DFT results

Calculations on aqueous [FeCl2(OH)(H2O)2]⁻ (trigonal bipyramidal, quintet) with B3LYP-D4/C-PCM with 12 explicit outer waters yield an av. Fe–Cl bond distance of 2.433 angstrom, a mean bond length ⟨Fe–OH⟩ of 1.963 angstrom, a mean Fe–O(aqua) distance of 2.237 angstrom, a nHB donated to outer-shell waters of 5 and a number of HOH···solute hydrogen bonds from the outer waters of 8.